Simulation summary

Formula	Case	Theory	Remark	Result
monoclinic Ga₂O₃	Se at the O position, charge 0, on the O site with 3 Ga at 1.84 to 1.94 Å, atom: O with 4 Ga at 1.89 to 2.11 Å, 2.9 Å from the defect	r2SCAN	-	ground-state q_Bader(O) -1.31 e; Δq_Bader(O) relative to the pristine bulk 0.00 e
the gas-phase reaction BH2(iPr) → BH2 + iPr	-	ωB97M(2)//PBE0-D3(BJ)	not checked against measurements	bond dissociation enthalpy at 298 K 417.0 kJ mol⁻¹
dissociation of adsorbed SiClI₃ into SiI₃* and Cl* on Si-terminated NiSi₂(111)	-	r2SCAN+rVV10//rev-vdW-DF2	the same calculation in rev-vdW-DF2 missed its lab check; a lower path, on which other bonds change too, may exist	activation barrier relative to the adsorbed reactant 0.98 eV; E_TS − E(gas-phase reactant) 0.28 eV
O at an interstitial site in amorphous In-Ga-Zn oxide (In:Ga:Zn = 4:1:1 at. ratio)	at a site where it rests at charge 0 as a peroxide ion, with O bonded to Ga at 1.89 Å, In at 2.26 Å, and O bonded to Zn at 1.98 Å, In at 2.21 Å, Ga at 2.21 Å	HSE06	a learned potential made the glass; not checked against measurements, and a related check on crystals missed; a single hole may be bound too weakly; one site in one model; includes a lasting rearrangement of the glass	trap depth E_c − E_t (0/1-) 1.15 eV; trap depth E_c − E_t (1-/2-) 0.95 eV; trap level E_t − E_v (0/1-) 1.21 eV; trap level E_t − E_v (1-/2-) 1.42 eV